(100) TiTa8 surface (space group I4/mmm), 14.7 Å thick layer by r²SCAN+SOC → density of states within about 0.2 eV of the Fermi level 1.127 states/eV per atom
BiSbSeTe2, atomically thin sheet by LDA (remark: doubtful: it includes the strain energy of another functional's geometry) → formation energy -0.2 eV per atom
alpha-TiAu, Au-site Ag, site fraction 1/16 by r2SCAN → density of states within about 0.4 eV of the Fermi level 0.533 states/eV per atom
ordered Ta1.5Nb0.5VC3 (space group P3m1) by MS-PBEl → density of states within about 0.4 eV of the Fermi level 0.391 states/eV per atom